Simulation summary

compound; space group; functional; rigidity modulus [GPa]; Young's modulus of elasticity [GPa]
Ag2Mo2O7; P-1; r2SCAN+rVV10; 21; 58